Computed values

## Ir(100) surface reaction Ir(cyclo[CH2CHCHCHCHCH])(EtCp)* → Ir(EtCp)* + cyclo[CH2CHCHCHCHCH]*
harmonic transition-state theory on optB88-vdW//rev-vdW-DF2 results
remark: the same calculation in rev-vdW-DF2 missed its lab check on barriers
log10 of the backward rate constant in s⁻¹ (300 °C, per site at unit coverages): -5.7

## the reaction HCO* → CH* + O* on Al/Cu-terminated θ-CuAl2(101)
harmonic transition-state theory on r²SCAN+rVV10//rev-vdW-DF2 results
remark: the same calculation in rev-vdW-DF2 missed its lab check on barriers
log10 of the backward rate constant in s⁻¹ (300 °C, per site at unit coverages): -1.5

## surface reaction CH2C(CH2)NC_ads → CH2CCH2_ads + CN_ads at the Ni/Si-terminated (111) surface of NiSi
harmonic transition-state theory on optB88-vdW//rev-vdW-DF2 results
remark: the same calculation in rev-vdW-DF2 missed its lab check on barriers
log10 of the backward rate constant in s⁻¹ (300 °C, per site at unit coverages): 2.8

## *N2O → *NO + *N on CO*-precovered Mo(110), 10.7 CO* nm⁻², A = 1.12 nm²
harmonic transition-state theory on rev-vdW-DF2 results
remark: this method missed its lab check on clean surfaces' barriers; the barrier may be too high, as the path starts above the reactants' lowest state
log10 of the backward rate constant in s⁻¹ (300 °C, per site at unit coverages): -4.5

## surface reaction SiH3SiH2SiH2_ads → SiH2SiH2_ads + SiH3_ads at the Co/Si-terminated (110) surface of CoSi2
harmonic transition-state theory on r²SCAN+rVV10//rev-vdW-DF2 results
remark: the same calculation in rev-vdW-DF2 missed its lab check on barriers; the barrier may be far too high, as the path may not begin at the reactant's lowest pose; no saddle, as the path falls straight to the products
log10 of the backward rate constant in s⁻¹ (300 °C, per site at unit coverages): 0.2

## decomposition of surface-bound SiH2 to surface-bound SiH and hydrogen adatom on Rh(100)
harmonic transition-state theory on rev-vdW-DF2 results
remark: this method missed its lab check on barriers; no saddle, as the path falls straight to the products; a reactant or product has no intact minimum
log10 of the backward rate constant in s⁻¹ (300 °C, per site at unit coverages): -1.4

## the reaction Si2H6* → SiH3SiH2* + H* on Si-terminated NbSi2(10-12) precovered with 7.8 CH3O per nm², 1.53 nm² cell
harmonic transition-state theory on RPBE//rev-vdW-DF2 results
remark: the surface itself rearranges; an adsorbed state may be short-lived; the barrier may be far too high, as the top wasn't joined to the reactant; no saddle, as the path falls straight to the products
log10 of the backward rate constant in s⁻¹ (300 °C, per site at unit coverages): 9.3

## ligand-loss step in which adsorbed Al(N(CH3)2)(EtCp) sheds its N(CH3)2 ligand, which stays adsorbed, leaving Al(EtCp)*, on the RuAl(110) surface terminated by both Al and Ru
harmonic transition-state theory on r²SCAN+rVV10//rev-vdW-DF2 results
remark: the same calculation in rev-vdW-DF2 missed its lab check on barriers; the slab's lower magnetic state isn't used
log10 of the backward rate constant in s⁻¹ (300 °C, per site at unit coverages): 7.8

## surface reaction HCHO_ads → CH2_ads + O_ads on Ru(0001) with 11.8 × 10¹⁴ cm⁻² of preadsorbed O, A = 1.02 nm²
harmonic transition-state theory on RPBE//rev-vdW-DF2 results
remark: the barrier may be too high, as the path starts above the reactants' lowest state; the layer rearranges into a higher form than its reference, and a lower one may exist
log10 of the backward rate constant in s⁻¹ (300 °C, per site at unit coverages): 0.6
log10 of the reaction probability per collision from the gas (300 °C, if the layer doesn't block it): -21.2

## *SiH3N(C(CH3)(NCH(CH3)2))(CH(CH3)2) → *iPr-amd + *SiH3 step on copper (111), iPr-amd: N,N'-diisopropylacetamidinate
harmonic transition-state theory on rev-vdW-DF2 results
remark: this method missed its lab check on barriers
log10 of the backward rate constant in s⁻¹ (300 °C, per site at unit coverages): 6.0
log10 of the reaction probability per collision from the gas (300 °C): -3.1

## dissociation of adsorbed Si3H8 into SiH3SiH2SiH2* and H* on Si-terminated Mo3Si(110) bearing 3.0 CO per nm², A = 1.35 nm²
harmonic transition-state theory on optB88-vdW//rev-vdW-DF2 results
remark: the same calculation in rev-vdW-DF2 missed its lab check on clean surfaces' barriers
log10 of the backward rate constant in s⁻¹ (300 °C, per site at unit coverages): 12.7
log10 of the reaction probability per collision from the gas (300 °C, if the layer doesn't block it): 0.0

## SiH2I2* → SiHI2* + H* on the Ni-terminated (100) surface of δ-Ni2Si (b < a < c setting) with 5.7 CO/nm² preadsorbed, A = 1.05 nm²
harmonic transition-state theory on RPBE//rev-vdW-DF2 results
remark: the layer rearranges into a higher form than its reference, and a lower one may exist; no saddle was found on the path
log10 of the backward rate constant in s⁻¹ (300 °C, per site at unit coverages): 11.8
log10 of the reaction probability per collision from the gas (300 °C, if the layer doesn't block it): -4.0

## Ta(CO)2* dissociation into Ta(CO)* + CO* on the nitrogen-terminated (10-11) surface of ε-TaN
harmonic transition-state theory on rev-vdW-DF2 results
remark: this method missed its lab check on barriers; a lower minimum than the products' lies just after the saddle
log10 of the backward rate constant in s⁻¹ (300 °C, per site at unit coverages): 13.1

## reaction Pt(CH2)(CH3)(cod)* → Pt(CH3)(cod)* + CH2* on Pt(111), cod: 1,5-cyclooctadiene
harmonic transition-state theory on RPBE//rev-vdW-DF2 results
log10 of the backward rate constant in s⁻¹ (300 °C, per site at unit coverages): 4.8

## the reaction Al(C2H5)2* → Al(C2H5)* + C2H5* on Al-terminated D023-ZrAl3(110)
harmonic transition-state theory on RPBE//rev-vdW-DF2 results
remark: no saddle, as the path falls straight to the products; a reactant or product has no intact minimum
log10 of the backward rate constant in s⁻¹ (300 °C, per site at unit coverages): 9.5

## the reaction SiH2I2* → SiH2I* + I* on Co/Si-terminated CoSi(100) precovered with 8.5 Cl per nm², 1.17 nm² cell
harmonic transition-state theory on r²SCAN+rVV10//rev-vdW-DF2 results
remark: the same calculation in rev-vdW-DF2 missed its lab check on clean surfaces' barriers; the surface itself rearranges; the layer rearranges into a higher form than its reference, and a lower one may exist; the saddle has no imaginary mode on a rigid slab; the barrier may be too low, as DFT didn't follow the whole path; the slab's lower magnetic state isn't used
log10 of the backward rate constant in s⁻¹ (300 °C, per site at unit coverages): 0.4

## cleavage of SiH3CH3* into SiH2CH3* and H* on CsCl-structured RuSi(110) with Ru/Si termination and 14.4 preadsorbed Si per nm², A = 0.97 nm²
harmonic transition-state theory on optB88-vdW//rev-vdW-DF2 results
remark: the same calculation in rev-vdW-DF2 missed its lab check on clean surfaces' barriers; the surface itself rearranges
log10 of the backward rate constant in s⁻¹ (300 °C, per site at unit coverages): 1.1